Computed values

| compound | space group | system | expt. | functional | remark | result |
|---|---|---|---|---|---|---|
| RhNi4 | I4/mmm | (110) surface, 5.4 Å film | - | GGA-PBEsol | - | net magnetization 0.7 Bohr magnetons per atom |
| Cu3VSTe3 | R3m | - | - | r²SCAN | - | E_form -0.4 eV/atom |
| In2SrP2(11-20) surface | R-3m | d_slab = 8.2 Å | - | WC | doubtful: it includes the strain energy of another functional's geometry | E_surf 0.8 J m-2 |
| orthorhombic SnCd2O4(110) surface | - | d_slab = 9.7 Å | - | r2SCAN+rVV10 | - | E_vac − E_CBM 4.9 eV |
| Sn2Cu(111) surface | Fm-3m | d_slab = 18.5 Å | - | PET-OMat-S (machine-learned potential) | - | E_surf 0.5 J m-2 |
| InAl2P2Sb | Cm | N substituting for P (next to 3 Al and 1 In), 1 in 12 | - | DFT-LDA | doubtful: it includes the strain energy of another functional's geometry | energy of substitution -0.1 eV |
| MoWTa2N4 | P2/m | substitutional vanadium on the tantalum site (site 2 of 2), substituted fraction x = 1/8 | - | r2SCAN+SOC | doubtful: it includes the strain energy of another functional's geometry | energy of substitution -0.1 eV |
| Hf3S4Te2 | P3m1 | Nb_{Hf} defect (site 2 of 3), substituted fraction x = 1/12 | - | rev-vdW-DF2 | doubtful: it includes the strain energy of another functional's geometry | energy of substitution 2.5 eV |
| In5SnSb3Te | P1 | - | - | GGA-PBEsol | - | E_form -0.1 eV/atom |
| InCo4S8(001) surface | F-43m | d_slab = 14.4 Å | - | DFT-LDA | - | calculated energy gap 0.0 eV |
| Sn4SiGe5 | Cm | neutral Si_{Sn} defect (site 2 of 4), 30-atom cell, chemical potentials of the pure elements | - | optPBE-vdW | doubtful: it includes the strain energy of another functional's geometry | formation energy -0.1 eV |
| GaAl4AsSb4 | R3m | (11-20) surface, 8.6 Å film | - | GGA-PBEsol | - | E_vac − E_CBM 4.2 eV |
| Ga7P2As4Sb | R3m | Si_{Ga} defect (site 3 of 7), substituted fraction x = 1/21 | - | MACE-MPA-0+D3(BJ) (machine-learned potential) | - | energy of substitution 0.5 eV |
| H2Pb3O3I2 | P-1 | neutral I vacancy (1-fold site), 40-atom cell | - | DFT-LDA | - | total spin moment m_s of the cell 1 μ_B; largest single-site spin moment (m_max) 0.680 μ_B |
| double perovskite BiLuSr2O6(010) surface | - | d_slab = 5.9 Å | - | HSE | - | ionisation energy 5.8 eV |
| PtRbF6 | R-3m | - | - | OFR2 | - | average DOS within approximately ±0.4 eV of the Fermi level 0.942 states/eV per atom |
| In2Na2SiS6 | Cc | B_{Si} defect, substituted fraction x = 1/4 | undoped In2Na2SiS6 (monoclinic, Cc): band gap = 3.27 eV | r²SCAN | doubtful | calculated widest DOS gap near the Fermi level E_F 1.729 eV |
| RuTaLiSi | F-43m | - | - | GGA-PBEsol | - | lowest Γ-point phonon frequency excluding acoustic modes (imaginary reported as negative) 212.4 1/cm |
| Hg2La(11-20) surface | P6/mmm | d_slab = 7.5 Å | - | rev-vdW-DF2 | - | average DOS within approximately ±0.2 eV of the Fermi level 1.095 states/eV per atom |
| SnPd6La2 | P-3m1 | - | - | HSE | - | average DOS within approximately ±0.2 eV of the Fermi level 0.485 states/eV per atom |
| YZnSn2 | - | (100) film, about 9 Å thick | - | r²SCAN | - | average DOS within approximately ±0.2 eV of the Fermi level 0.455 states/eV per atom |
| InHf4C2Sb | - | film with its surfaces parallel to the (11-20) planes, ~8 Å thick, indexed on the ordered crystal's axes, outermost Sb replaced by As | - | GGA-PBEsol | - | WF 3.7 eV |
| Sc2As | P-62m | neutral C_{i} defect, Sc-rich case, periodic cell with 27 atoms | - | GGA-PBEsol | - | formation energy 0.5 eV |
| Pt2TaMg | P4/mmm | - | - | GGA-PBEsol | - | bulk elastic modulus 179 GPa |